Crystal; System; Theory; Remark; Result
Ga on Ag sites at the Σ9 (221)[11̄0] STGB in fcc Ag; 1 Ga atom per 0.51 nm² of GB, loaded normal to the GB at 0 K, lateral dimensions fixed, 80-site bicrystal, minimum width 5.8 Å, GB spacing 14 Å, strain relative to the clean bicrystal length, tension positive; r2SCAN; a rearranged structure's, as it has already given way in part; "tensile stress at 12% strain 7.2 GPa; tensile stress at 15% strain 7.8 GPa; tensile stress at 16.5% strain 8.4 GPa; tensile stress at 17.25% strain 8.6 GPa"
(112̄1) symmetric tilt boundary of hcp titanium with tilt axis [11̄00]; 36-site bicrystal, 5.1 Å wide at its narrowest, GBs every 13 Å, 520 eV basis cutoff, strained along the GB normal at 0 K with lateral lattice constants fixed, ε = 0 at the pristine bicrystal length, positive = tensile; RPBE; "a lower structure of the boundary may exist; the cell's two boundaries interact"; "tensile stress at 0% strain 0.0 GPa; tensile stress at 3% strain 4.2 GPa; tensile stress at 6% strain 7.4 GPa; tensile stress at 9% strain 10.1 GPa; tensile stress at 12% strain 12.0 GPa; tensile stress at 15% strain 13.5 GPa"
Zn solute occupying a host-atom site in the Σ5 (210)/[001] symmetric tilt GB of fcc Cu; 1 Zn atom per 0.14 nm² of GB, loaded normal to the GB at 0 K, lateral dimensions fixed, 30-site bicrystal, minimum width 3.6 Å, GB spacing 12 Å, strain relative to the clean bicrystal length, tension positive; PBEsol; -; "tensile stress at 0% strain -1.9 GPa; tensile stress at 3% strain 3.5 GPa; tensile stress at 6% strain 8.0 GPa; tensile stress at 9% strain 12.0 GPa; tensile stress at 12% strain 15.2 GPa; tensile stress at 15% strain 17.4 GPa"
Bi on Al sites at the Σ9 (221)[11̄0] STGB in fcc Al; 1 Bi atom per 0.48 nm² of GB, loaded normal to the GB at 0 K, lateral dimensions fixed, 80-site bicrystal, minimum width 5.6 Å, GB spacing 14 Å, strain relative to the clean bicrystal length, tension positive; PBEsol; "not fully relaxed; a rearranged structure's, as it has already given way in part"; "tensile stress at 18% strain 6.2 GPa; tensile stress at 21% strain 5.2 GPa"
(101̄1) symmetric tilt boundary of hcp ruthenium with tilt axis [12̄10]; 28-site bicrystal, 2.7 Å wide at its narrowest, GBs every 14 Å, 450 eV basis cutoff, strained along the GB normal at 0 K with lateral lattice constants fixed, ε = 0 at the pristine bicrystal length, positive = tensile; PBEsol; not fully relaxed; "tensile stress at 13.5% strain 29.0 GPa; tensile stress at 15% strain 29.2 GPa"
Σ19 (331)[1-10] symmetric tilt grain boundary in fcc Ir; 28-site bicrystal, 2.7 Å wide at its narrowest, GBs every 13 Å, 450 eV basis cutoff, strained along the GB normal at 0 K with lateral lattice constants fixed, ε = 0 at the pristine bicrystal length, positive = tensile; PBEsol; -; tensile stress at 15.75% strain 39.2 GPa